Compound	Case	Functional	Remark	Result
vacuum-separated Hf0.5Zr0.5O2 (011) slab containing 8 cation planes and constructed from the non-centrosymmetric orthorhombic structure (space group Pca2_1)	polar direction c, Hf/Zr/Hf/Zr plane sequence, each surface loses 1 O and gains as many NH per 37 Å² cell	one-shot HSE06 on r2SCAN+rVV10 orbitals and geometries	not checked against measurements; it may have no barrier to the lower form; sensitive to the arrangement of H; only metastable; the k-mesh can miss a band edge	ionization potential E_vac − E_VBM at the positively polarized surface 5.74 eV; ionization energy (IE) at the face with negative polarization charge 6.87 eV; electron affinity of the positive polar surface 1.47 eV; Eea (negatively polarised face) 2.60 eV; computed Eg (counting any surface states) 4.27 eV
free-standing (-111) slab of monoclinic (P21/c) HfO2 with 6 cation layers	unpassivated, 44 Å² cell containing 2 La_Hf and 1 oxygen vacancy, dopants in the second cation layer from the surface	one-shot HSE06 on r2SCAN+rVV10 orbitals and geometries	not checked against measurements; includes a move of the O vacancy to the surface; the k-mesh can miss a band edge	ionisation potential of the dopant-side surface 7.61 eV; electron affinity of the surface near the dopants 2.13 eV; χ (surface far from the dopants) 2.11 eV; computed Eg (counting any surface states) 5.48 eV
unsupported (111) thin film of brookite-phase TiO2 with 6 cation layers	bare slab, Miller indices for a 9.2 × 5.4 × 5.1 Å cell	one-shot HSE06 on r2SCAN+rVV10 orbitals and geometries	not checked against measurements; the k-mesh can miss a band edge	ionisation potential averaged over the two faces 8.29 eV
vacuum-separated ZrO2 (100) slab containing 3 cation planes and constructed from the non-centrosymmetric orthorhombic structure (space group Pca2_1)	uncapped clean surfaces, c-axis polar	HSE06 on r2SCAN+rVV10 geometries	this method missed its lab check; it may have no barrier to the lower form; only metastable; the k-mesh can miss a band edge	ionization energy from the bulk VBM at the surface with the higher vacuum level 8.65 eV; bulk-referenced IP of the surface with the lower vacuum energy 8.38 eV
a free-standing (111) film of 6 cation layers cut from monoclinic (P21/c) HfO2	bare, doped with 2 N for O and 1 O vacancy per 49 Å² cell, dopants in the second cation layer	r2SCAN+rVV10	not checked against measurements; includes a lasting rearrangement of the host; includes a move of the O vacancy to the surface; the k-mesh can miss a band edge	ionisation potential of the dopant-side surface 6.35 eV; VBM depth below the far-side vacuum level 7.12 eV; electron affinity of the surface near the dopants 2.28 eV; χ (surface far from the dopants) 3.06 eV; computed Eg (counting any surface states) 4.07 eV
10-cation-layer free-standing slab of F-43m zinc blende GaN bounded by (110) faces	indexed using lattice parameters 4.5, 4.5 and 4.5 Å, 2×2 simulation cell, 3 H2O per 57 Å² added to each of the two surfaces	one-shot HSE06 on r2SCAN+rVV10 orbitals and geometries	not checked against measurements; sensitive to the arrangement of H; the k-mesh can miss a band edge	ionisation potential averaged over the two faces 6.44 eV; electron affinity E_vac − EC (avg. of both sides) 3.35 eV; computed Eg (counting any surface states) 3.09 eV
freestanding (101)-oriented tetragonal ZrO2 (P42/nmc) thin film with a thickness of 6 cation layers	indexed on a 3.6 × 3.6 × 5.2 Å cell, with 2 H2O taken up on each face, doped with 2 Y for Zr and 1 O vacancy per 45 Å² cell, dopants in the outermost cation layer	one-shot HSE06 on r2SCAN+rVV10 orbitals and geometries	not checked against measurements; sensitive to the arrangement of H; the k-mesh can miss a band edge	ionisation potential of the dopant-side surface 6.49 eV; VBM depth below the far-side vacuum level 7.69 eV; electron affinity of the surface near the dopants 0.81 eV; χ (surface far from the dopants) 2.01 eV; computed Eg (counting any surface states) 5.68 eV
vacuum-separated ZrO2 (001) slab containing 6 cation planes and constructed from the non-centrosymmetric orthorhombic structure (space group Pca2_1)	c as the polar axis, (1×2) cell, adsorbates: 2 OH⁻ (positive face) and 2 H⁺ (negative face), defects per 53 Å² cell: 2 Sc_Zr and 1 V_O, dopant site: outermost cation layer at the positive polar face	r2SCAN+rVV10	not checked against measurements; includes a lasting rearrangement of the host; sensitive to the arrangement of H; the k-mesh can miss a band edge	ionization potential E_vac − E_VBM at the positively polarized surface 6.75 eV; ionization energy (IE) at the face with negative polarization charge 5.70 eV; electron affinity of the positive polar surface 2.77 eV; Eea (negatively polarised face) 1.72 eV; computed Eg (counting any surface states) 3.98 eV
a free-standing (100) film of 6 cation layers cut from polar orthorhombic (Pca21) Hf0.5Zr0.5O2	polar axis c, Hf and Zr in alternate planes, 1×2 cell, bare, doped with 2 Ga for Hf and 1 O vacancy per 51 Å² cell, dopants in the middle layers	r2SCAN+rVV10	not checked against measurements; the doped film is only metastable; the k-mesh can miss a band edge	ionisation energy at the face with the higher vacuum level before doping 7.66 eV; ionisation energy at the face with the lower vacuum level before doping 6.79 eV; EA of the face with the higher vacuum level before doping 4.41 eV; EA on the side with the lower vacuum level before dopant incorporation 3.53 eV; computed Eg (counting any surface states) 3.26 eV
a free-standing (0001) film of 6 cation layers cut from hexagonal (P-3m1) La2O3	indexed on a 3.9 × 3.9 × 6.1 Å cell, 2×2 cell, bare	one-shot HSE06 on r2SCAN+rVV10 orbitals and geometries	not checked against measurements; the k-mesh can miss a band edge	ionisation potential averaged over the two faces 6.44 eV; electron affinity E_vac − EC (avg. of both sides) 0.96 eV; computed Eg (counting any surface states) 5.48 eV
a free-standing (001) film of 10 cation layers cut from α-PbO2-type (Pbcn) SnO2	indexed on a 4.7 × 5.7 × 5.2 Å cell, bare	r2SCAN+rVV10	not checked against measurements; the k-mesh can miss a band edge	ionisation potential averaged over the two faces 7.54 eV; electron affinity E_vac − EC (avg. of both sides) 6.26 eV; computed Eg (counting any surface states) 1.27 eV
free-standing wurtzite (P6_3mc) ZnO(0001) slab with 7 cation layers	(2×2) surface cell, OH⁻ on the positive face and H⁺ on the negative face, 2 of each added per 36 Å²	r2SCAN+rVV10	the same calculation in HSE06 missed its lab check; sensitive to the arrangement of H; the k-mesh can miss a band edge	bulk-based ionization potential (IP) of the positive polar face 4.37 eV; bulk-referenced ionization potential of the negatively polarized surface 4.79 eV
free-standing (111) slab of monoclinic (P21/c) ZrO2 with 6 cation layers	aluminum doping in the outermost cation plane, 2 Al in place of Zr plus 1 O vacancy per 49 Å², bare surfaces	one-shot HSE06 on r2SCAN+rVV10 orbitals and geometries	not checked against measurements; the k-mesh can miss a band edge	ionisation potential of the dopant-side surface 8.08 eV; VBM depth below the far-side vacuum level 7.81 eV; electron affinity of the surface near the dopants 2.76 eV; χ (surface far from the dopants) 2.48 eV; computed Eg (counting any surface states) 5.33 eV
free-standing (001) slab of monoclinic (P21/c) ZrO2 with 6 cation layers	(2×1) surface supercell, unpassivated, 1 Ba_Zr + 1 V_O per 54 Å², dopants in the central layers	one-shot HSE06 on r2SCAN+rVV10 orbitals and geometries	not checked against measurements; the doped film is only metastable; the k-mesh can miss a band edge	ionization potential (IP) at the face with the higher vacuum level 8.82 eV; E_vac − E_VBM at the surface with the lower E_vac 8.19 eV; electron affinity (EA) at the higher-vacuum-level face 3.88 eV; electron affinity Eea of the termination with the lower vacuum energy 3.25 eV; computed Eg (counting any surface states) 4.94 eV